First-principles data

1. free-standing α-Al2O3(0001) slab (corundum, R-3c) with 7 cation layers, 1 Ga on Al sites per 78 Å² surface cell, in the second cation layer, 2×2 supercell, bare, hkl referred to 4.8 × 4.8 × 13.0 Å: LDA on r2SCAN+rVV10 geometries (remark: the same calculation in r2SCAN+rVV10 missed its lab check) segregation energy from the film's middle (negative if favorable) 0.048 eV per Ga
2. freestanding (-111)-oriented monoclinic Hf0.5Zr0.5O2 (P21/c) thin film with a thickness of 6 cation layers, Hf and Zr in alternate planes, bare, 2 Ga on Hf sites and 1 O vacancy per 44 Å² cell, dopants in the second cation layer: PBEsol on r2SCAN+rVV10 geometries (remark: the same calculation in r2SCAN+rVV10 missed its lab check; includes a move of the O vacancy to the surface) segregation energy from the film's middle (negative if favorable) -0.261 eV per Ga